We ran HSE06 on a substitutional Sn impurity at the In site in CsCl-type InRh (1 in 16) and found that its density of states within about 0.4 eV of the Fermi level is 0.446 states/eV per atom.